We ran r2SCAN on a (110)-oriented L12 Pt$_3$In surface (half a plane of Pt termination above PtIn) and found that its vacuum work function is 4.71 eV.
When a V$_{Pt}$ center in PtP$_2$O$_6$ (space group Pmna, No. 53) is calculated with r2SCAN with HSE06 band edges (remark: further charges may be stable), the emission FWHM at 300 K for electron capture in charge state -1 is 0.68 eV.